First-principles data

## wurtzite AlN with Gd on 8.33% of the cation sites, (0001) film at 0% biaxial strain, one quasi-random Al44Gd4N48 cell, lowest unconstrained path found for polarization reversal in 48 formula units
HSE06 on r²SCAN+rVV10 geometries results
remark: not checked against measurements
ferroelectric switching energy barrier: 68.3 meV per formula unit